Simulation summary

[r²SCAN] amorphous Ga-Zn oxide (Ga:Zn = 2:1), O atom (bonded to 1 Ga and 2 Zn; 2.84 Å from the defect) at an O vacancy holding one H (charge +1; as H on metal; the missing O was bonded to 2 Ga and 1 Zn; nearest metals Ga at 1.9 Å, Zn at 2.0 Å, Ga at 2.5 Å, Ga at 2.5 Å and Zn at 3.5 Å) (remark: such values missed their lab check; a learned potential made the glass; includes a lasting rearrangement of the glass): ¹⁷O quadrupolar coupling constant C_Q = -3.96 MHz, quadrupolar asymmetry = 0.86
[r²SCAN] amorphous 3:2:1 indium-gallium-zinc oxide, O atom (bonded to 1 In, 1 Ga and 1 Zn; 2.89 Å from the defect) at an O vacancy holding one H (charge -1; as H on metal; the missing O was bonded to 1 In, 2 Ga and 1 Zn; nearest metals Ga at 1.8 Å, Ga at 2.2 Å, In at 2.5 Å, Ga at 3.0 Å and Zn at 3.2 Å) (remark: such values missed their lab check; a learned potential made the glass; it may ionize in a larger cell; metals trap two of the electrons, and in HSE06 such forms are almost never as stable as charge +1; includes a lasting rearrangement of the glass): ¹⁷O quadrupolar coupling constant C_Q = 4.93 MHz, quadrupolar asymmetry = 0.46
[LAK on r²SCAN geometries] amorphous 1:4:1 indium-gallium-zinc oxide, O atom (bonded to 3 Ga; 2.80 Å from the defect) at an O vacancy holding one H (charge +1; as H on metal; the missing O was bonded to 3 Ga; nearest metals Ga at 1.8 Å, Ga at 2.0 Å, Ga at 2.5 Å, Ga at 3.4 Å and In at 3.6 Å) (remark: such values missed their lab check; a learned potential made the glass): ¹⁷O quadrupolar coupling constant C_Q = 4.70 MHz
[r²SCAN] amorphous ternary oxide containing indium and gallium in a mole ratio of 2 to 1, O atom (bonded to 2 In and 2 Ga; to 1 In and 2 Ga without the defect; 2.55 Å from the defect) at an O vacancy holding two H (charge 0; as two H on metals; the missing O was bonded to 2 In and 2 Ga; nearest metals Ga at 2.0 Å, Ga at 2.0 Å, In at 2.6 Å, In at 2.6 Å and Ga at 3.5 Å) (remark: such values missed their lab check; a learned potential made the glass): ¹⁷O quadrupolar coupling constant C_Q = 2.18 MHz, quadrupolar asymmetry = 0.85
[r²SCAN] amorphous ternary oxide containing gallium and zinc in a mole ratio of 5 to 1, O atom (bonded to 2 Ga and 1 Zn at 1.82 to 1.92 Å), defect-free, melt-quenched sample 4 (remark: such values missed their lab check; a learned potential made the glass): ¹⁷O quadrupolar coupling constant C_Q = 4.01 MHz, quadrupolar asymmetry = 0.71